Calculated properties

formula  symmetry  case  functional  remark  result
amorphous SiO2 with 4.1 OH/nm²  -  tetrakis(dimethylamido)hafnium adsorbed on a full inhibitor layer of 2,2,6,6-tetramethyl-3,5-heptanedione (enol) (bound by Hthd + OH* → C11H19O2* + H2O; 1.4 per nm²), less one molecule per cell,, 1.45 nm² cell  transition-state theory on rev-vdW-DF2//r2SCAN+rVV10  not checked against measurements; one patch of a glass that a learned potential made; the slab has a lower form; with estimated vibrations  log10 of the first-order rate constant for molecular desorption in s⁻¹ at 150 °C 12.2
interstitial O in loosely packed, low-density amorphous InGaZnO4 (5.24 g/cm³)  -  at a site where it rests at charge 0 as a peroxide ion, with O bonded to Zn at 1.96 Å, Zn at 2.10 Å, In at 2.23 Å, and O bonded to Zn at 2.01 Å, In at 2.32 Å  HISS  a learned potential made the glass; not checked against measurements, and a related check on crystals missed; a single hole may be bound too weakly; one site in one model  effective Hubbard correlation energy U of the defect -0.53 eV
amorphous oxide with a metal composition of In:Ga:Zn = 3:1:1  -  O atom (neighbours Ga at 1.88 Å (which has 4 O), In at 2.13 Å (5 O), In at 2.20 Å (5 O), In at 2.59 Å (4 O); 2.74 Å from the defect) at an O vacancy (charge 0; the missing O was bonded to 2 In and 1 Zn; nearest metals In at 2.0 Å, Zn at 2.1 Å, In at 2.6 Å, In at 2.7 Å and Ga at 3.4 Å)  HSE06 ΔSCF on r2SCAN geometries  not checked against measurements; a learned potential made the glass; it may ionize in a larger cell  O 1s core-level shift (CLS) from the mean O binding energy in the pristine film 0.78 eV
isolated neutral Sb–La atom pair  -  lowest electronic state found, head-on collision, by centre-of-mass energy  scalar-relativistic CCSD(T)  not checked against measurements  r_min at 1000 eV 0.746 angstrom; r_min at 3000 eV 0.536 angstrom
NHCHCHNH adsorbed on the Al/Ni-terminated NiAl(110) surface  -  -  rev-vdW-DF2  this method missed its lab check  surface binding energy of the adsorbate, E_b (negative if bound) -2.26 eV; E_f [NH3(g)/CH4(g)/H2(g) reference] 2.52 eV
gas-phase reaction GeCl3(NiPr2) → GeHCl3 + iPrN=CMe2  -  -  PBE0-D3(BJ)  not checked against measurements  single-step enthalpy barrier at 298 K 250.2 kJ mol⁻¹; entropy change from reactants to transition state at 298 K and 1 bar, one step -8 J/(mol K)
4H-SiC(0001), with one OH on each top Si atom  -  N atom (in C8H25HfN4; bonded to 2 C and Hf; accepting an H bond from O; one of 2 alike) of reacted Hf(NMe2)4 (turned into C8H25HfN4 (with H from the slab, on O)), coverage 1.02 per nm²  PBEsol ΔSCF on r2SCAN+rVV10 geometries  its lab check passed, but had no case like this; an idealized termination; other products may be lower  binding energy E_b of the nitrogen 1s level with respect to the vacuum level of the surface without adsorbates (calibrated to one measured line) 402.94 eV
CHCHNH_ads → CHCHN_ads + H_ads on silicon-terminated NiSi2(111)  -  -  r2SCAN+rVV10//rev-vdW-DF2  the same calculation in rev-vdW-DF2 missed its lab check  forward activation barrier from the adsorbed reactant 1.22 eV
CdTe  F-43m, no. 216  (111) surface plane, 18.9 Å slab, relaxed in the 1×1 cell, cut between atomic planes 2.84 Å apart, with Cd outermost on one side and Te on the other, on the side cut with Cd outermost, for the Cd atom 0.73 Å below the outermost atom  DFT (r2SCAN)  may depend on the slab's thickness  vertical shift from the bulk lattice site (positive towards the vacuum) -1.45 angstrom; lateral atomic relaxation from the bulk-truncated position 0.10 angstrom; Bader charge 0.50 e; shortest cadmium-tellurium distance 2.775 angstrom
amorphous TiO2 with 4.1 OH per nm²  -  tetrakis(dimethylamido)hafnium adsorbed on a full inhibitor layer of acetic acid (bound by AcOH + OH* → C2H3O2* + H2O; 4.1 per nm²), less one molecule per cell,, 1.46 nm² cell  transition-state theory on optB88-vdW//r2SCAN+rVV10  not checked against measurements; one patch of a glass that a learned potential made; with estimated vibrations  log10 of the first-order rate constant for molecular desorption in s⁻¹ at 150 °C 9.4; log10 of the first-order rate constant for molecular desorption in s⁻¹ at 250 °C 12.0
wurtzite-type AlN with dysprosium substituted on 8.33% of the cation sites  -  stress-free, one quasi-random Al44Dy4N48 cell  r2SCAN+rVV10  this method missed its lab check  electronic dielectric constant in the basal plane 4.48; high-frequency relative permittivity ε_∞ along c 4.65
substitutional N at the O site in a-InGaZnO with In:Ga:Zn = 2:1:2  -  at an O site originally bonded to Ga at 1.94 Å, Zn at 1.98 Å, Zn at 1.99 Å, In at 2.22 Å  DFT (r2SCAN)  a learned potential made the glass; not checked against measurements, and a related check on crystals missed; the RPA puts such levels lower in energy; one site in one model; includes a lasting rearrangement of the glass  transition level ε(1+/1−) measured down from the CBM 0.49 eV
CHCHCC* -> CCHCC* + H* on PtSi(011) with Si termination, in the b < a < c setting  -  -  harmonic transition-state theory on RPBE//rev-vdW-DF2  -  log10 k_f(200 °C) in s⁻¹ -7.9; log10 k_f(300 °C) in s⁻¹ -4.3; log10 k_f(400 °C) in s⁻¹ -1.7; log10 k_b (s⁻¹ per site, unit coverages) at 300 °C 3.9
Si dangling bond (backed by three O) with added H near the interface of SiO2 on Si(001) (model 4)  -  3.3 Å into the amorphous SiO2 from interface 1  hybrid DFT (HSE06)  one site in one model; a lower structure may be missing; this method missed its lab check  binding energy (positive if bound) relative to interstitial H 4.5 Å into the amorphous SiO2 (Fermi level at the CBM of Si) 3.50 eV
gaseous GaH2(NMe2)  -  name: (dimethylamido)dihydridogallium  ωB97M-V//ωB97X-D3(BJ)  -  E(cation, optimized) − E(cation, neutral geometry) -0.38 eV
amorphous oxide with a metal composition of In:Ga:Zn = 1:3:2  -  H atom (neighbours Ga at 1.72 Å (which has 3 O), Ga at 1.74 Å (3 O); nearest O at 2.66 and 2.68 Å) at an O vacancy holding one H (charge +1; as H on metal; the missing O was bonded to 1 In and 2 Ga; nearest metals Ga at 1.9 Å, Ga at 1.9 Å, In at 2.7 Å, Zn at 3.4 Å and In at 3.5 Å)  LAK on r2SCAN geometries  such values missed their lab check, which had only other elements; a learned potential made the glass  ²H NMR quadrupolar coupling parameter C_Q 0.073 MHz; EFG tensor asymmetry 0.27
gaseous Ru(CO)3(tBu-dad)  -  name: tricarbonyl(1,4-di-tert-butyl-1,4-diazabutadiene)ruthenium  ωB97M-V//ωB97X-D3(BJ)  -  N 2p component of the MO hosting the attached electron after geometry relaxation of the anion 46 %; C 2p component of the MO hosting the attached electron after geometry relaxation of the anion 35 %; Ru 4d component of the MO hosting the attached electron after geometry relaxation of the anion 9 %; r_rms (added-electron orbital, anion at its optimized geometry) 2.1 angstrom
CH4* dissociation to CH3* + H* at the (111) surface of nickel  -  -  RPBE//rev-vdW-DF2  -  forward activation barrier from the adsorbed reactant 1.14 eV; E_a,app (from the gas-phase reactant) 1.21 eV
Cu2LaGe2  I4/mmm, no. 139  r2SCAN structure  hybrid DFT (HSE06)  -  Sharvin conductance per unit area through the (001) plane 0.506 ×10¹⁵ S/m²; Sharvin conductance per unit area through the (100) plane 0.458 ×10¹⁵ S/m²; Sharvin conductance per unit area through the (110) plane 0.437 ×10¹⁵ S/m²; Sharvin conductance per unit area through the (101) plane 0.473 ×10¹⁵ S/m²; Sharvin conductance per unit area through the (111) plane 0.450 ×10¹⁵ S/m²
the gas-phase ion-pair formation e⁻ + nBuNH2 → nPr⁻ + CH2NH2⁺ + e⁻  -  parent molecule: butylamine  PBE0-D3(BJ)//ωB97X-D3(BJ)  not checked against measurements  thermochemical onset at 0 K 9.86 eV
ordered Ge0.25Si0.75  P-4m2, no. 115  K(Ge) center, an ordered alloy  r2SCAN with HSE06 band edges  a further charge may be stable; this method missed its lab check  highest stable charge q 0.00 e; lowest stable charge state -1 e
amorphous oxide with a metal composition of In:Ga:Zn = 10:1:1  -  In atom (bonded to 6 O at 2.10 to 2.32 Å) (the higher in coupling of 2 such), defect-free, quenched sample 2  HSE06 on r2SCAN geometries  such values missed their lab check, which had only other elements; a learned potential made the glass  C_Q (e²qQ/h) of ¹¹⁵In 143 MHz
amorphous oxide with a metal composition of In:Ga:Zn = 2:2:1  -  Ga atom (neighbours O at 1.80, 1.82, 1.85 and 1.93 Å; nearest metal In at 2.97 Å), defect-free, quenched sample 1  r2SCAN ΔSCF  not checked against measurements; a learned potential made the glass  Ga 2p core-level shift (CLS) from the mean Ga binding energy in the pristine film -0.01 eV
polar Pca2₁ phase of Hf0.5Zr0.5O2 with 6.25 cat.% Ge  -  clamped to the polar phase's (001) plane at -3% biaxial strain, in its own lowest orientation, one quasi-random Hf15Zr15Ge2O64 cell  DFT (LDA)  not checked against measurements  relative energy (polar Pca2_1 film = 0) -57.5 meV per formula unit